DFT results

* trigonal ZrTe2 (zirconium ditelluride) (P-3m1), ε_biax = +2% in the (0001) plane: DFT-LDA lowest q = 0 optical phonon frequency ν_opt (minus sign if imaginary) 103.5 1/cm
* trigonal ordered PbGe0.5Si0.5O4 (P3): DFT-LDA CBM effective mass 0.61 mₑ
* Hf2SnSiO8 (I-4m2), -3% biaxial strain in the (110) plane: HSE06@PBE calculated band gap 5.66 eV
* trigonal ordered MoSe0.5Te1.5 (P3m1), +1.6% [0001] uniaxial strain: rev-vdW-DF2 unit cell dimension a 3.472 Å, cell parameter along the c axis 14.01 Å, mass density 7.420 g/cc, mean nearest-neighbour distance 2.673 Å, shortest Se–neighbor distance in the first coordination shell 2.569 Å, distance from selenium to the furthest atom in its first coordination sphere 2.569 Å
* cubic VC (vanadium monocarbide) (Fm-3m), lattice parameters set to TiC values: PET-OMat-S (machine-learned potential) arithmetic mean of the Voigt and Reuss shear moduli 136.4 GPa, polycrystalline Young's modulus (Hill) 324.9 GPa, elastic constant C11 316.7 GPa, elastic constant C12 104.4 GPa, elastic constant C44 161.3 GPa, Poisson's ratio (Hill) 0.191 [measured: unstrained VC (Fm-3m): shear modulus = 159 GPa, Young's modulus = 422 GPa, Poisson's ratio = 0.22 (298 K)]
* Ag5BiS4Cl2 (Amm2): DFT (PBE) formation energy -0.20 eV/atom
* B2 TiRu (Pm-3m), -2.4% [110] uniaxial strain: DFT (PBE) lowest q = 0 optical phonon frequency ν_opt (minus sign if imaginary) 214.9 1/cm
* OsSe2 (Pa-3): DFT (PBE) mass density 10.63 g/cc, mean nearest-neighbour distance 2.498 Å, unit cell dimension a 6.013 Å, average of the 6 shortest interatomic distances from the Os site 2.498 Å [measured: a = 5.94 Å (C2 (pyrite type), diffraction)]
* Sr2HfNbO6 (P4/mmm): r2SCAN meta-GGA (remark: doubtful: it includes the strain energy of another functional's geometry) formation energy -3.35 eV/atom
* LaLuO3 (P-3m1): MACE-MPA-0 (machine-learned potential) formation energy -3.62 eV/atom
* monoclinic ordered NbAs0.25P0.75 (C2), -1% [010] uniaxial strain: DFT (PBE) E_strained − E_unstrained 1.075 meV/atom, longitudinal stress in uniaxial tension (+) or compression (−) -2.007 GPa
* tetragonal ordered Cs0.5Rb0.5Au (P4/mmm): DFT (PBE) lowest q = 0 optical phonon frequency ν_opt (minus sign if imaginary) 32.51 1/cm
* 3R-molybdenum diselenide, ε_biax = +1% in the (0001) plane: PBE+D3(BJ) cell volume per atom 20.0 Å3/atom
* Cu3Se2 (P4mm): DFT (PBEsol) lowest q = 0 optical phonon frequency ν_opt (minus sign if imaginary) 70.84 1/cm
* orthorhombic ordered Sn0.25Si0.75 (Fmm2), under +3.6% shear between [100] and [001]: GFN1-xTB (tight binding) lowest q = 0 optical phonon frequency ν_opt (minus sign if imaginary) 75.86 1/cm
* YSc3AlN5 (Cm): r2SCAN meta-GGA unit cell dimension a 10.58 Å, b-axis lattice constant 3.197 Å, cell parameter along the c axis 7.841 Å, mass density 4.609 g/cc, mean nearest-neighbour distance 2.172 Å, lattice angle β of the conventional cell 119.4 °